Computed values

We ran transition-state theory on rev-vdW-DF2//r2SCAN+rVV10 on the reaction Si-O-H* + SiH(NMe2)3 → Si-O-SiH(NMe2)2* + HNMe2 (next cycle's ligand exchange; following O-H* + SiCl4 → O-SiCl3* + HCl and then O-SiCl3* + H2O → O-SiCl2(OH)* + HCl and then O-SiCl2(OH)* + H2O → O-SiCl(OH)2* + HCl and then O-SiCl(OH)2* + H2O → O-Si(OH)3* + HCl; the grafted Si is bonded to one O of the surface) on α-cristobalite SiO2(101) with a single-silanol density of 4.9 nm⁻² (A_cell = 1.63 nm²) (remark: r2SCAN+rVV10 missed its lab check on barriers) and found that its log10 of the rate constant (s⁻¹) for reaction from the adsorbed state at 100 °C is 4.2, its log10 of the rate constant (s⁻¹) for reaction from the adsorbed state at 200 °C is 6.0, its log10 of the rate constant (s⁻¹) for reaction from the adsorbed state at 300 °C is 7.2 and its log10 of the rate constant (s⁻¹) for reaction from the adsorbed state at 400 °C is 8.1.

When the reaction CoCp(CO)2 → Co(C5H5)(CO)* + CO (neutral ligand's displacement) on NH2/NH-terminated β-Si3N4(0001) (6.0 NH2 nm⁻², 6.0 NH nm⁻²) (in-plane supercell area 1.50 nm²) is calculated with transition-state theory on r2SCAN+rVV10 (remark: not checked against measurements; a spin crossing wasn't calculated; its electronic state is in doubt), the log10 of the rate constant in s⁻¹ from the adsorbed state at 300 °C is 0.2 and the log10 of the rate constant in s⁻¹ from the adsorbed state at 400 °C is 2.1.

We ran transition-state theory on r2SCAN+rVV10 on the reaction O-H* + Sn(OMe)4 → O-Sn(OMe)3* + MeOH (first ligand exchange) on rutile SnO2(110), hydroxylated with 4.7 terminal OH/nm² and 4.7 bridging OH/nm² (in-plane supercell area 1.29 nm²) (remark: this method missed its lab check on barriers; a barrierless path may exist; a lower path may exist; other bonds change too; sensitive to the slab's thickness; the products lie above the transition state) and found that its log10 of the rate constant in s⁻¹ from the adsorbed state at 100 °C is 5.8, its log10 of the rate constant in s⁻¹ from the adsorbed state at 200 °C is 7.3, its log10 of the rate constant in s⁻¹ from the adsorbed state at 300 °C is 8.3 and its log10 of the rate constant in s⁻¹ from the adsorbed state at 400 °C is 9.0.

When the ligand transfer O* + BBr3 → O-BBr2* + Br*, which hands Br to a top Hf atom (originally bonded to 6 O) on clean (-111) facet of m-HfO2 (1.31 nm² slab cell) is calculated with transition-state theory on r2SCAN+rVV10 (remark: not checked against measurements; a higher saddle may lie on the way; the saddle covers only a later part of the step), the log10 of the rate constant (s⁻¹) from the adsorbed state at 150 °C is 9.3, the log10 of the rate constant (s⁻¹) from the adsorbed state at 250 °C is 9.9 and the log10 of the rate constant (s⁻¹) from the adsorbed state at 350 °C is 10.4.

When the reaction OH* + N2H4 → NHNH2* + H2O (surface group's replacement) on hydroxylated wurtzite ZnO(0001), with 5.6 bridging OH per nm² (1.08 nm² cell) is calculated with transition-state theory on RPBE//r2SCAN+rVV10 (remark: not checked against measurements; a more strongly bound state lies off this path; the polar slab has an unscreened field; the product isn't quite the equation's; the products lie above the transition state), the log10 of the rate constant in s⁻¹ from the adsorbed state at 100 °C is 11.2, the log10 of the rate constant in s⁻¹ from the adsorbed state at 200 °C is 11.5, the log10 of the rate constant in s⁻¹ from the adsorbed state at 300 °C is 11.6 and the log10 of the rate constant in s⁻¹ from the adsorbed state at 400 °C is 11.7.

When the reaction Sb(CH3)3(g) → Sb(CH3)2* + CH3* (dissociative adsorption; the two halves go to facing atoms of two dimer rows) at whichever two nearby dimer atoms give the lowest path (bare Ge and bare Ge) on clean Ge(001)-(2×1) surface (in-plane supercell area 2.56 nm²) is calculated with transition-state theory on r2SCAN+rVV10 (remark: this method missed its lab check on barriers), the log10 of the rate constant in s⁻¹ from the adsorbed state at 300 °C is 2.4, the log10 of the rate constant in s⁻¹ from the adsorbed state at 400 °C is 3.9 and the log10 of the rate constant in s⁻¹ from the adsorbed state at 500 °C is 4.9.

We ran transition-state theory on HSE06-D3(BJ)//r2SCAN+rVV10 on the reaction O-H* + O-La(iPrCp)2* → (O)2La(iPrCp)* + iPrCpH (later ligand exchange; following O-H* + La(iPrCp)3 → O-La(iPrCp)2* + iPrCpH; the grafted La is bonded to one O and two OH of the surface) on hydroxylated hexagonal La2O3(0001), with 10.0 OH per nm² (1.20 nm² cell) (remark: r2SCAN+rVV10 missed its lab check on barriers; the products lie above the transition state) and found that its log10(k/s⁻¹) at 100 °C is -0.1, its log10(k/s⁻¹) at 200 °C is 2.6, its log10(k/s⁻¹) at 300 °C is 4.4 and its log10(k/s⁻¹) at 400 °C is 5.6.

We ran transition-state theory on rev-vdW-DF2//r2SCAN+rVV10 on the reaction O-H* + SnI4 → O-SnI3* + HI (first ligand exchange) on bixbyite-structure In2O3(111) surface hydroxylated with 3.4 bridge-bonded OH per nm² (in-plane supercell area 1.78 nm²) (remark: r2SCAN+rVV10 missed its lab check on barriers; a lower path may exist; the products lie above the transition state; the saddle may be that of another motion) and found that its log10 of the rate constant in s⁻¹ from the adsorbed state at 400 °C is 4.9.